Simulation summary

With r²SCAN ΔSCF, we obtain for an In atom (neighbours O at 2.09, 2.16, 2.19 and 2.27 Å; H at 1.79 Å; nearest metal Ga at 2.99 Å; 1.79 Å from the defect) at an O vacancy holding two H (charge 0; as two H on metals; the missing O was bonded to 2 In, 1 Ga and 1 Zn; nearest metals In at 2.0 Å, Ga at 2.3 Å, In at 2.5 Å, Zn at 2.5 Å and Zn at 3.4 Å) in amorphous InGaZnO4 with a low mass density of 4.75 g cm⁻³ (remark: not checked against measurements; a learned potential made the glass) a ΔE_B(In 3d) with respect to the pristine-film In average of 0.23 eV.

With transition-state theory on rev-vdW-DF2//r²SCAN+rVV10, we obtain for the reaction B2H6 → B2H5* + H* (in which further bonds part too, opening one of the surface's Si-O bonds) on dried non-crystalline SiO2 featuring exposed, strained Si sites and free OH groups at an areal density of 1.4 nm⁻² (1.45 nm² surface unit cell, gas-phase pressure of 10 Pa) (remark: this method missed its lab check on sticking probabilities; one patch of a glass that a learned potential made; the slab has a lower form) an E_a(from adsorbed state, 250 °C) in the Arrhenius rate law of 0.56 eV, a log10(k/s⁻¹) from the adsorbed state at 250 °C of 5.8 and a log10 of the site-normalized forward reaction rate in s⁻¹ at 250 °C, treating the reaction as irreversible of -1.2.